low-density amorphous structure of InGaZnO4 at 5.53 grams per cubic centimetre, O atom (neighbours In at 2.05 Å (which has 5 O), In at 2.05 Å (4 O), In at 2.19 Å (6 O); 3.08 Å from the defect) at an O vacancy holding one H (charge 0; as H on metal; the missing O was bonded to 2 In and 1 Zn; nearest metals In at 1.9 Å, In at 2.3 Å, Zn at 2.4 Å, In at 3.2 Å and Zn at 3.3 Å) by LAK on r2SCAN geometries (remark: a learned potential made the glass; this form is never the stable one in HSE06) -> net s spin on the atom (in its PAW sphere) 0.004 electrons, net p spin on the atom (in its PAW sphere) 0.084 electrons